| Formula | System | Theory | Remark | Quadrupole coupling constant eQV_zz/h for titanium-47 [MHz] |
|---|---|---|---|---|
| rutile (titanium dioxide) | substitutional Fe on the Ti site, charge 0, spin 2, about D2h symmetry, nucleus: Ti with 6 O at 1.93 to 1.99 Å, 2.9 Å from the atom with the most spin, mean of 2 alike | r2SCAN on HSE06 geometries | not checked against measurements | -21.8 |